We ran r2SCAN+rVV10 on a free-standing (111) film of 4 cation layers cut from polar orthorhombic (Pca21) Hf0.5Zr0.5O2 (polar axis c, Hf and Zr in alternate planes, with 1 × (F⁻ added on the positive face and O replaced by F on the negative face) per 45 Å² cell) (remark: not checked against measurements) and found that its CN_eff (cation layer 1 from the polarization's positive face) is 5.8, its CN_eff (cation layer 2 from the polarization's positive face) is 6.7, its CN_eff (cation layer 3 from the polarization's positive face) is 6.8 and its CN_eff (cation layer 4 from the polarization's positive face) is 5.9.

When a vacuum-separated ZrO2 (101) slab containing 8 cation planes and constructed from the non-centrosymmetric orthorhombic structure (space group Pca2_1) (polar axis c, at +1.5% biaxial strain, bare) is calculated with r2SCAN+rVV10 (remark: not checked against measurements; it may have no barrier to the lower form; only metastable), the CN_eff (cation layer 1 from the polarization's positive face) is 5.0, the CN_eff (cation layer 2 from the polarization's positive face) is 6.5, the CN_eff (cation layer 3 from the polarization's positive face) is 6.7, the CN_eff (cation layer 4 from the polarization's positive face) is 6.4, the CN_eff (cation layer 5 from the polarization's positive face) is 6.4 and the CN_eff (cation layer 6 from the polarization's positive face) is 6.2.

When a free-standing (001) film of 6 cation layers cut from polar orthorhombic (Pca21) HfO2 (polar axis c, at -3% biaxial strain, bare, faces named by its polarization as cut) is calculated with r2SCAN+rVV10 (remark: not checked against measurements; the film left that phase as it relaxed, and what it became depends on the search), the CN_eff (cation layer 1 from the polarization's positive face) is 5.0, the CN_eff (cation layer 2 from the polarization's positive face) is 6.4, the CN_eff (cation layer 3 from the polarization's positive face) is 6.4, the CN_eff (cation layer 4 from the polarization's positive face) is 6.7, the CN_eff (cation layer 5 from the polarization's positive face) is 6.4 and the CN_eff (cation layer 6 from the polarization's positive face) is 4.9.